Computed values

formula; space group; method; heat of formation [eV per atom]
zinc cadmium aluminum selenide (ZnCd2Al2Se6); P1; PET-MAD-S 1.6 (machine-learned potential); -0.88
Pb3Zn2SeTe4; R3m; PET-OMAD-S (machine-learned potential); -0.30
SrCoO6Cl; P312; r2SCAN; -0.86
TiAsPS6; R3; PET-OMAD-S+D3(BJ) (machine-learned potential); -0.55